formula, symmetry, functional, remark, energy of mixing from Cd3SSeTe and Hg3SSeTe in the Imm2 structure [meV/atom]
CdHg2SSeTe, "Imm2, orthorhombic", DFT (r2SCAN), -, -17.04
Cd2HgSSeTe, "C2, monoclinic", PBE0, doubtful: it includes the strain energy of another functional's geometry, -7.196